rev-vdW-DF2 gives atomic fluorine incorporated interstitially just below the (100)-oriented Cu surface (the most weakly bound atom of an adsorbed layer of 10.2 F atoms/nm² (6 per cell), with the others left on the surface, most stable site 2.15 to 4.3 Å deep) (remark: a host atom moved far off its site; metastable, as a structure with a displaced host atom lies lower) a vertical offset of F above the highest atoms of the clean substrate of -2.50 angstrom, a d<sub>min</sub>(F–Cu) of 1.98 angstrom, a minimum separation between this F and the remaining F adatoms of 4.46 angstrom and a net Bader charge of F of -0.75 e.

rev-vdW-DF2 gives the transition state for diffusion of F into the Si-terminated C49-TiSi2(021) surface (axes a < c < b, 1.2 F atoms/nm², between its most stable site on the surface and that up to 2.37 Å deep) (remark: the real surface would probably be partly covered by its own adatoms) a vertical offset of F above the highest atoms of the clean substrate of -1.67 angstrom, a d<sub>min</sub>(F–Si) of 1.79 angstrom, a d<sub>min</sub>(F–Ti) of 2.09 angstrom and a net Bader charge of F of -0.93 e.